Crystal; Symmetry; Theory; Result
FeOBr; P3m1, No. 156; r2SCAN+U+rVV10; "largest atomic moment 3.80 μB; magnetisation 0.00 T; lead of parallel spins over the best other order -87 meV per magnetic atom"
KNiO2; C2/m; r2SCAN; "density 4.61 g/cm³; energy above competing phases 102 meV/atom; cohesive energy 4.05 eV/atom"